Simulation summary

When Sn4S2Te5Se in Pm is calculated with PET-OMAD-S (machine-learned potential) (remark: doubtful: it includes the strain energy of another functional's geometry), the energy of mixing from Sn2SSe3 and Sn2STe3 in the P2/m structure is 6.965 meV/atom.
We ran PET-OMAD-S (machine-learned potential) on Sn2STe2Se in P2/m (remark: doubtful: it includes the strain energy of another functional's geometry) and found that its energy of mixing from Sn2SSe3 and Sn2STe3 in the P2/m structure is 16.69 meV/atom.